First-principles data

| crystal | symmetry | case | method | mean tensile surface stress (τ11 + τ22)/2 [N/m] |
|---|---|---|---|---|
| rock-salt LaS | Fm-3m | (111) surface, ending in half a plane of La over S | r2SCAN+rVV10 | 0.3 |
| CaP4 | P21/c | (100) surface, ending in half a plane of Ca over P | r²SCAN | -0.8 |
| tetragonal barium bismuth oxide Ba6Bi3O2 (001) | I4/mmm, No. 139 | outermost layer Ba, subsurface Bi | r2SCAN+rVV10 | 0.2 |
| Zr2Ni2In | P4/mbm | (100) surface, ending in Zr over Ni | r²SCAN | 0.6 |
| trigonal strontium silver telluride SrAg2Te2 (10-12) | P-3m1, No. 164 | outermost layer Te, subsurface Ag | r2SCAN+rVV10 | 0.2 |
| tetragonal yttrium rhodium boride YRh4B4 (100) | P4_2/nmc, No. 137 | outermost layer half a layer of Rh, subsurface B | r²SCAN | 1.3 |
| orthorhombic hafnium titanium nitride Hf3TiN2 (010) | Amm2, No. 38 | outermost layer Hf, subsurface HfTiN2 | r²SCAN | 2.2 |
| orthorhombic HfTi2Mn intermetallic | Immm, No. 71 | (010) facet, outermost layer HfTi2Mn, subsurface HfTi2Mn | r²SCAN | 1.8 |
| orthorhombic ScCoGa2 intermetallic | Cmcm, No. 63 | (021) facet, outermost layer Sc, subsurface Ga | r²SCAN | 1.0 |
| tetragonal silver vanadium fluoride Ag2VF6 (001) | P4_2/mnm, No. 136 | outermost layer Ag, subsurface 2 F | r2SCAN+U | 0.5 |
| orthorhombic Nb2BN (010) | Cmcm, No. 63 | outermost layer N, subsurface Nb | r²SCAN | 4.1 |
| tetragonal copper nitride CuN3 (110) | I4_1/amd, No. 141 | outermost layer N, subsurface CuN | r2SCAN+rVV10 | 0.4 |
| CaCu3O4 | Pm-3n | (100) surface, ending in half a plane of CaCu2 over CuO4 | r²SCAN | 1.0 |
| AlB2-type BaGa2 | P6/mmm | (10-10) surface, ending in half a plane of Ba over Ga | r²SCAN | -0.2 |
| orthorhombic thulium nickel germanide TmNiGe2 (131) | Cmcm, No. 63 | outermost layer Ni, subsurface Ge | r²SCAN | 1.8 |
| orthorhombic ErNiGa intermetallic | Pnma, No. 62 | (001) facet, outermost layer Er, subsurface Ni | r²SCAN | 1.9 |
| tetragonal scandium cobalt aluminum germanide Sc2CoAl4Ge2 (001) | I4/mmm, No. 139 | outermost layer Sc, subsurface Ge | r²SCAN | 0.5 |
| Sr4Sn3O10 | I4/mmm | (102) surface, ending in SnO2 over SrO, SrO, SnO2 and SrO | r²SCAN | 0.3 |
| orthorhombic Ca2Au intermetallic | Pnma, No. 62 | (101) facet, outermost layer CaAu, subsurface Ca | r²SCAN | 0.3 |
| rhombohedral strontium zirconium arsenide SrZrAs2 (0001) | R-3m, No. 166 | outermost layer half a layer of Sr, subsurface As | r2SCAN+rVV10 | 0.3 |
| Np2Co2In | P4/mbm | (110) surface, ending in half a plane of In over Np | r²SCAN | 0.3 |
| cubic Ti4CN3 (110) | Pm-3m, No. 221 | outermost layer half a layer of Ti2N2, subsurface Ti2CN | r²SCAN | 2.1 |
| tetragonal zirconium vanadium silicide ZrVSi (001) | P4/nmm, No. 129 | outermost layer Zr, subsurface Si | r²SCAN | -0.4 |
| hexagonal Sc2In intermetallic | P6_3/mmc, No. 194 | (10-10) facet, outermost layer half a layer of Sc, subsurface ScIn | r²SCAN | 0.6 |
| tetragonal samarium palladium germanide SmPd2Ge2 (101) | I4/mmm, No. 139 | outermost layer half a layer of Sm, subsurface Pd | r²SCAN | 0.9 |
| orthorhombic Pt3Cd intermetallic | Cmmm, No. 65 | (010) facet, outermost layer half a layer of Pt, subsurface PtCd | r²SCAN | 1.6 |
| Zr8C2N | C2/m | (001) surface, ending in Zr4C over N | r²SCAN | 1.7 |
| orthorhombic bismuth niobium oxide BiNbO4 (110) | Cmc2_1, No. 36 | outermost layer O, subsurface Bi, O and O | r²SCAN | 1.2 |
| Pb6Se5 | C2/m | (010) surface, ending in half a plane of Pb2Se over 2 Pb | r2SCAN+rVV10 | 0.0 |
| orthorhombic scandium palladium silicide ScPdSi (101) | Pnma, No. 62 | outermost layer ScSi, subsurface Sc | r²SCAN | 0.0 |
| orthorhombic SrLaGa3 intermetallic | Cmcm, No. 63 | (130) facet, outermost layer Ga, subsurface Ga and La | r²SCAN | -0.2 |
| tetragonal MnSn2 intermetallic | I4/mcm, No. 140 | (100) facet, outermost layer Sn, subsurface Mn | r²SCAN | 0.3 |